Simulation summary

We ran DFT (PBEsol) on V diffusion along the symmetric tilt grain boundary of hcp Ru with boundary plane (10-12) and tilt axis [1-210] (remark: the same calculation in r2SCAN missed its lab check) and found that its diffusion activation energy along [1-210], including any defect formation is 4.08 eV and its diffusion activation energy along [10-1-1], including any defect formation is 4.38 eV.

When diffusion of Be along the Σ11 (113)[1-10] symmetric tilt GB in fcc Rh is calculated with DFT (r2SCAN) (remark: this method missed its lab check), the diffusion activation energy along [1-10], including any defect formation is 2.43 eV, the diffusion activation energy along [33-2], including any defect formation is 2.79 eV, the minimum activation energy over directions, referenced to bulk diffusion is -0.58 eV and the Qgb − Qv + E_seg (minimum over directions, E_seg < 0 for segregation) is -0.79 eV.